Calculated properties

Task: estimate the r2SCAN on HSE06 geometries result for a defect pair of C incorporated on the N sublattice and Ga incorporated on the Al sublattice in aluminum nitride (charge +1, spin 1, about C1 symmetry, nucleus: Al with 3 N at 1.85 to 1.89 Å and 1 C at 1.98 Å, 1.98 Å from the atom with the most spin) (remark: the isotropic part lacks core polarization).
Answer: isotropic ²⁷Al hyperfine coupling a -21.1 MHz and axial ²⁷Al hyperfine coupling b (A∥ = a + 2b) 1.88 MHz

Q: What does DD-PBE0 on HSE06 geometries give for Nb incorporated on the Al sublattice in alpha-alumina (charge -1, spin 3/2, about C3 symmetry, nucleus: Al with 6 O at 1.87 to 1.98 Å, 2.68 Å from the atom with the most spin) (remark: the isotropic part lacks core polarization)?
A: The isotropic ²⁷Al hyperfine coupling a is -3.69 MHz and the axial ²⁷Al hyperfine coupling b (A∥ = a + 2b) is 1.02 MHz.